{"compound": "MoF3 adsorbed on Mo/Si-terminated tetragonal MoSi2(110)", "method": "optB88-vdW//rev-vdW-DF2", "remark": "the same calculation in rev-vdW-DF2 missed its lab check on binding energies", "adsorption free energy in the harmonic approximation at 200 °C and 10 Pa [eV]": -2.61, "adsorption free energy in the harmonic approximation at 300 °C and 10 Pa [eV]": -2.33, "adsorption free energy in the harmonic approximation at 400 °C and 10 Pa [eV]": -2.06}
{"compound": "NbF5 adspecies on the Si termination of NbSi2(10-12)", "method": "r²SCAN+rVV10//rev-vdW-DF2", "remark": "the same calculation in rev-vdW-DF2 missed its lab check on binding energies", "adsorption free energy in the harmonic approximation at 200 °C and 10 Pa [eV]": 0.34, "adsorption free energy in the harmonic approximation at 300 °C and 10 Pa [eV]": 0.61, "adsorption free energy in the harmonic approximation at 400 °C and 10 Pa [eV]": 0.88}
{"compound": "HF adsorbed on Ni/Si-terminated NiSi(010) (axes b < a < c)", "method": "rev-vdW-DF2", "remark": "this method missed its lab check on binding energies", "adsorption free energy in the harmonic approximation at 200 °C and 10 Pa [eV]": 0.71, "adsorption free energy in the harmonic approximation at 300 °C and 10 Pa [eV]": 0.90, "adsorption free energy in the harmonic approximation at 400 °C and 10 Pa [eV]": 1.08}
{"compound": "CoCp(CO)2 adsorbed on Co/Si-terminated CoSi(100)", "method": "optB88-vdW//rev-vdW-DF2", "remark": "the same calculation in rev-vdW-DF2 missed its lab check on binding energies", "adsorption free energy in the harmonic approximation at 200 °C and 10 Pa [eV]": -0.85, "adsorption free energy in the harmonic approximation at 300 °C and 10 Pa [eV]": -0.56, "adsorption free energy in the harmonic approximation at 400 °C and 10 Pa [eV]": -0.28}
{"compound": "CH3Cl on Al/Ir-terminated IrAl(110)", "method": "rev-vdW-DF2", "remark": "this method missed its lab check on binding energies", "adsorption free energy in the harmonic approximation at 200 °C and 10 Pa [eV]": 0.67, "adsorption free energy in the harmonic approximation at 300 °C and 10 Pa [eV]": 0.89, "adsorption free energy in the harmonic approximation at 400 °C and 10 Pa [eV]": 1.10}
{"compound": "Si(CH3)3(OC(CF3)(CHC(CF3)(O))) on a (111)-oriented copper surface", "method": "r²SCAN+rVV10//rev-vdW-DF2", "remark": "the same calculation in rev-vdW-DF2 missed its lab check on binding energies", "adsorption free energy in the harmonic approximation at 200 °C and 10 Pa [eV]": -0.04, "adsorption free energy in the harmonic approximation at 300 °C and 10 Pa [eV]": 0.28, "adsorption free energy in the harmonic approximation at 400 °C and 10 Pa [eV]": 0.60}
{"compound": "C2H4 adsorbed on Al-terminated θ-CuAl2(001)", "method": "optB88-vdW//rev-vdW-DF2", "remark": "the same calculation in rev-vdW-DF2 missed its lab check on binding energies", "adsorption free energy in the harmonic approximation at 200 °C and 10 Pa [eV]": -0.02, "adsorption free energy in the harmonic approximation at 300 °C and 10 Pa [eV]": 0.23, "adsorption free energy in the harmonic approximation at 400 °C and 10 Pa [eV]": 0.48}
{"compound": "Zn(C2H5)F* on Mo(110)", "method": "rev-vdW-DF2", "remark": "this method missed its lab check on binding energies; some starts fell apart, so it may be short-lived", "adsorption free energy in the harmonic approximation at 200 °C and 10 Pa [eV]": -0.56, "adsorption free energy in the harmonic approximation at 300 °C and 10 Pa [eV]": -0.29, "adsorption free energy in the harmonic approximation at 400 °C and 10 Pa [eV]": -0.03}
{"compound": "BH3* on Rh(111)", "method": "RPBE//rev-vdW-DF2", "remark": "the same calculation in rev-vdW-DF2 missed its lab check on binding energies", "adsorption free energy in the harmonic approximation at 200 °C and 10 Pa [eV]": -0.89, "adsorption free energy in the harmonic approximation at 300 °C and 10 Pa [eV]": -0.64, "adsorption free energy in the harmonic approximation at 400 °C and 10 Pa [eV]": -0.40}
{"compound": "Hacac adsorbed on Al/Co-terminated CoAl(110)", "system": "Hacac: acetylacetone (enol)", "method": "rev-vdW-DF2", "remark": "this method missed its lab check on binding energies", "adsorption free energy in the harmonic approximation at 200 °C and 10 Pa [eV]": -0.01, "adsorption free energy in the harmonic approximation at 300 °C and 10 Pa [eV]": 0.31, "adsorption free energy in the harmonic approximation at 400 °C and 10 Pa [eV]": 0.62}
{"compound": "HCl on Al/Sc-terminated Al3Sc(111)", "method": "rev-vdW-DF2", "remark": "this method missed its lab check on binding energies; some starts fell apart, so it may be short-lived", "adsorption free energy in the harmonic approximation at 200 °C and 10 Pa [eV]": 0.56, "adsorption free energy in the harmonic approximation at 300 °C and 10 Pa [eV]": 0.74, "adsorption free energy in the harmonic approximation at 400 °C and 10 Pa [eV]": 0.92}
{"compound": "TiI3 adsorbed on Si-terminated TiSi(210) (axes b < c < a)", "method": "r²SCAN+rVV10//rev-vdW-DF2", "remark": "the same calculation in rev-vdW-DF2 missed its lab check on binding energies", "adsorption free energy in the harmonic approximation at 200 °C and 10 Pa [eV]": -2.21, "adsorption free energy in the harmonic approximation at 300 °C and 10 Pa [eV]": -1.92, "adsorption free energy in the harmonic approximation at 400 °C and 10 Pa [eV]": -1.63}
{"compound": "MoF3 adsorbed on Si-terminated Mo5Si3(110)", "method": "rev-vdW-DF2", "remark": "this method missed its lab check on binding energies", "adsorption free energy in the harmonic approximation at 200 °C and 10 Pa [eV]": -1.93, "adsorption free energy in the harmonic approximation at 300 °C and 10 Pa [eV]": -1.64, "adsorption free energy in the harmonic approximation at 400 °C and 10 Pa [eV]": -1.35}
{"compound": "AlH(N(CH3)2)2 adsorbed on Al-terminated RuAl(100)", "method": "rev-vdW-DF2", "remark": "this method missed its lab check on binding energies", "adsorption free energy in the harmonic approximation at 200 °C and 10 Pa [eV]": -1.73, "adsorption free energy in the harmonic approximation at 300 °C and 10 Pa [eV]": -1.40, "adsorption free energy in the harmonic approximation at 400 °C and 10 Pa [eV]": -1.09}
{"compound": "C2H2* on Ir(111)", "method": "r²SCAN+rVV10//rev-vdW-DF2", "remark": "the same calculation in rev-vdW-DF2 missed its lab check on binding energies", "adsorption free energy in the harmonic approximation at 200 °C and 10 Pa [eV]": -2.10, "adsorption free energy in the harmonic approximation at 300 °C and 10 Pa [eV]": -1.84, "adsorption free energy in the harmonic approximation at 400 °C and 10 Pa [eV]": -1.58}
{"compound": "Al(N(CH3)2)(C2H5)2 adsorbed on Al-terminated Al3Ti(110)", "method": "rev-vdW-DF2", "remark": "this method missed its lab check on binding energies; some starts fell apart, so it may be short-lived", "adsorption free energy in the harmonic approximation at 200 °C and 10 Pa [eV]": -0.34, "adsorption free energy in the harmonic approximation at 300 °C and 10 Pa [eV]": -0.04, "adsorption free energy in the harmonic approximation at 400 °C and 10 Pa [eV]": 0.27}